Computed values

* hydroxylated α-cristobalite SiO2(101) (single silanols, 4.9 OH/nm²), adsorbed product of the step O-Hf(NEt2)3* + NH3 → O-Hf(NH2)(NEt2)2* + HNEt2 (earlier: Hf(NEt2)4 binds at O-H and loses NEt2 as HNEt2), surface coverage 0.61 nm⁻²: r2SCAN on r2SCAN+rVV10 geometries (remark: the product may have lower forms) adsorbate-induced VL shift vs. the surface before adsorption -0.48 eV